DFT results

formula & case & method & remark & result & experiment \\
\hline
P on S's site in free-standing monolayer GaS & - & r2SCAN+rVV10 & such values missed their lab check & (0/1+) thermodynamic transition level above the valence band edge -0.10 eV; (0/1+) thermodynamic transition level below the conduction band edge 2.91 eV; Fermi-level position of the +1/0 charge-state transition, with the vacuum level as zero -6.60 eV; (1-/0) thermodynamic transition level above the valence band edge 1.12 eV; (1-/0) thermodynamic transition level below the conduction band edge 1.69 eV; Fermi-level position of the 0/-1 charge-state transition, with the vacuum level as zero -5.37 eV & - \\
Si & substitutional S atom (S$_{\mathrm{Si}}$), most stable geometry for each charge state & DD-r2SCAN & - & (1+/2+) thermodynamic transition level above the valence band edge 0.43 eV; pressure coefficient of the energy separation from the VBM up to the (+2/+1) level -1 meV/GPa; pressure dependence of the (+2/+1) level depth below E$_C$, d(E$_C$ − E$_T$)/dP -16 meV/GPa & Si (Fd-3m): defect level below the conduction band = 0.3 eV (for S, double donor, first donor level, substitutional site) \\